First-principles data

Q: What does DFT-PBE give for a neutral missing nickel atom (11-fold site) in dinickel phosphide (Ni2P) (No. 157) (cell size N_atoms = 27)?
A: The DOS near EF (about ±0.4 eV) is 0.547 states/eV per atom.

Q: What does DFT-PBE give for A15 Nb3Pt (No. 223) (remark: doubtful)?
A: The DOS near EF (about ±0.4 eV) is 1.060 states/eV per atom.

Q: What does RPBE give for a neutral tungsten-on-molybdenum antisite in ordered Mo0.5W0.5N (No. 187) (cell size N_atoms = 32)?
A: The DOS near EF (about ±0.4 eV) is 0.525 states/eV per atom.

Task: estimate the DFT-PBEsol result for a neutral missing lanthanum atom in LaGa2 (No. 65) (24-atom supercell at -2.4% (11-20) epitaxial strain).
Answer: DOS near EF (about ±0.4 eV) 0.610 states/eV per atom